orthorhombic Zr2Ru (space group Cmcm) | r2SCAN meta-GGA | mean Bader charge (Zr): 0.93 e | mean Bader charge (Ru): -1.85 e
orthorhombic Mg8Pt2Ag (space group Imm2) | r2SCAN meta-GGA | mean Bader charge (Mg): 1.46 e | mean Bader charge (Pt): -4.21 e | mean Bader charge (Ag): -3.27 e
rhombohedral SrRu2IrGa4 (space group R-3m) | r2SCAN meta-GGA | mean Bader charge (Sr): 1.38 e | mean Bader charge (Ru): -0.74 e | mean Bader charge (Ir): -1.01 e | mean Bader charge (Ga): 0.28 e
orthorhombic ScAu3 (space group Pmmn) | r2SCAN meta-GGA | mean Bader charge (Sc): 1.73 e | mean Bader charge (Au): -0.58 e